First-principles data

formula & symmetry & system & method & remark & result \\
\hline
2H-WSe2 (P63/mmc) with Fe on 4.17% of the W sites (6.7×10²⁰ cm⁻³) & - & bulk layered crystal, periodic array of neutral dopants, at the undoped r2SCAN+rVV10 lattice, site symmetry -6m2, no spin-orbit coupling & TASK on r2SCAN+rVV10 geometries & not checked against measurements; another form is close in energy, and other methods may prefer it; the valence band edge is ill-defined & average energy above E$_{V}$ of the second-lowest minority-spin Fe d-derived level in the CB 2.19 eV; E$_{bottom}$ of the second-lowest minority-spin Fe d level in the CB measured from the VBM 2.13 eV; upper edge of the second-lowest minority-spin Fe d level in the conduction band relative to the VBM 2.23 eV; occupancy of the second-lowest spin-minority Fe d band inside the conduction band 0.0 %; Fe share of the second-lowest minority-spin Fe d level in the conduction band 56 % \\
zinc-blende aluminium arsenide & #216 & Te$_\text{As}$–Be$_\text{Al}$, charge 0, C3v symmetry, local vibrational mode: the only one, 2-fold degenerate & r2SCAN meta-GGA & - & harmonic wavenumber 494 cm-1; harmonic vibrational frequency (64-site supercell, single k-point) 497 cm-1 \\